First-principles data

Task: estimate the r2SCAN+SOC result for Ga substituting for Al (next to 4 Al, 2 Nb, 4 Ni and 4 Ru) in NbRu2NiAl2 (Amm2) (12.5% Ga).
Answer: density of states within about 0.4 eV of the Fermi level 0.531 states/eV per atom

Task: estimate the HSE06 hybrid DFT result for ZrRhGa (P-62m) (remark: doubtful: the cell's symmetry or starting geometry may have kept it from a lower structure).
Answer: density of states within about 0.4 eV of the Fermi level 0.427 states/eV per atom

Task: estimate the r2SCAN meta-GGA result for the (100) tetragonal BaFeRhAs2 surface (I-4m2) (6.0 Å film).
Answer: surface energy 0.8 J/m2

Task: estimate the DFT (PBEsol) result for a neutral Ge-on-Si antisite (Ge_Si) (site 4 of 4) in monoclinic Ge7Si4C (Cm) (36-atom cell).
Answer: density of states within about 0.4 eV of the Fermi level 0.098 states/eV per atom